First-principles data

| compound | symmetry | functional | result |
|---|---|---|---|
| Au2GaAl | R3m, #160 | r²SCAN | unscreened plasma energy of free electrons 7.81 eV; least unscreened plasma energy over polarisations 7.70 eV; lowest plasmon 11.75 eV; plasmonic quality −ε1/ε2 at 633 nm 1.2; sunlight absorbed by an opaque piece 21 %; daylight through a 10 nm film 19 % |
| La3GeP | Pmmn, #59 | r²SCAN+rVV10 | formation energy -1.1 eV per atom |